According to rVV10, ordered Hf3Te0.5Se1.5 [Amm2] has an E_f of -0.8 eV/atom.

At the MS2 level, NbZn2Si [P4/mmm] (remark: doubtful: it includes the strain energy of another functional's geometry) shows an E_f of -0.1 eV/atom.

At the MACE-MPA-0 (machine-learned potential) level, In3AlN4 [Pm] shows an E_f of -0.3 eV/atom.

According to r²SCAN, ZrNbAlGa3 [R3m] has an E_f of -0.4 eV/atom.

At the MACE-MPA-0 (machine-learned potential) level, Mo8Pd [I4/mmm] shows an E_f of 0.1 eV/atom.

At the LDA level, Ca2AsH [P-3m1] shows an E_f of -0.7 eV/atom.

At the r²SCAN level, MgVRh2 [P4/mmm] shows an E_f of -0.5 eV/atom.

According to LDA, TaWGe2 [Pm] has an E_f of 0.1 eV/atom.

At the r2SCAN+rVV10 level, SnTaS3Se [P3m1] shows an E_f of -0.8 eV/atom.

At the r²SCAN level, Cu4Si [Im-3m] shows an E_f of 0.2 eV/atom.

At the r2SCAN+rVV10 level, cubic germanium(II) telluride [Fm-3m] shows an E_f of 0.0 eV/atom. When GeTe (R3m) is measured, the formation enthalpy is -33.4 kJ/mol, or -0.173 eV/atom (298 K).

According to SevenNet-0 (machine-learned potential), Sc2AuZnSi2 [P-6m2] has an E_f of -0.7 eV/atom.

At the HSE level, LaAg4Si2 [I4/mmm] shows an E_f of 0.0 eV/atom.

According to r2SCAN+rVV10+SOC, ZnWS4 [P2/c] has an E_f of -0.5 eV/atom.

At the r²SCAN level, SrPd7 [Fm-3m] shows an E_f of -0.2 eV/atom.

At the PET-OMAD-S (machine-learned potential) level, SrPd2Au [R-3m] shows an E_f of -0.5 eV/atom.

At the GGA-PBEsol level, Ag3AlGa2S6 [P31m] shows an E_f of -0.5 eV/atom.

At the MACE-MPA-0 (machine-learned potential) level, ordered LiIn0.5Al0.5Se0.5S1.5 [P1] shows an E_f of -1.1 eV/atom.

According to GGA-PBEsol, ScCuSe2 [Pnma] has an E_f of -1.1 eV/atom.

At the GGA-PBEsol level, ordered In0.25Ga0.25Al0.5Sb0.75As0.25 [Cm] shows an E_f of -0.2 eV/atom.

According to OFR2, V2WTa2 [R-3m] (remark: doubtful: it includes the strain energy of another functional's geometry) has an E_f of 0.0 eV/atom.

At the r2SCAN+D3(BJ) level, Sr2HfS4 [Pbam] (remark: doubtful: it includes the strain energy of another functional's geometry) shows an E_f of -2.3 eV/atom.

At the MACE-MPA-0 (machine-learned potential) level, Sr2CdO3 [Immm] shows an E_f of -2.2 eV/atom.

At the MS2 level, Si3GeSn2 [P3m1] (remark: doubtful: it includes the strain energy of another functional's geometry) shows an E_f of 0.2 eV/atom.

At the r²SCAN level, Na3LuI6 [R3] shows an E_f of -1.6 eV/atom.

At the r²SCAN level, MgGa2S3Se [P1] shows an E_f of -1.1 eV/atom.

At the r²SCAN level, La3FeGe [P4mm] shows an E_f of -0.2 eV/atom.

According to GGA-PBEsol, BaSrZnGe [R3m] has an E_f of -0.4 eV/atom.

According to r²SCAN, Ga3P2As [Pmm2] has an E_f of -0.5 eV/atom.

At the WC level, zinc dioxide (ZnO2) [Pa-3] (remark: doubtful: it includes the strain energy of another functional's geometry) shows an E_f of -0.8 eV/atom. When ZnO2 (Pa-3) is measured, the formation enthalpy is -300 kJ/mol.

According to HSE, TaPdS2 [P-6m2] has an E_f of -0.9 eV/atom.

According to GGA-PBEsol, Ag4Pd4Ge [I4/mmm] has an E_f of -0.1 eV/atom.